| crystal | symmetry | case | theory | calculated bandgap energy [eV] |
|---|---|---|---|---|
| perovskite YGaO3 | Pnma | (001) surface, 7.9 Å film | HSE03+SOC | 4.1 |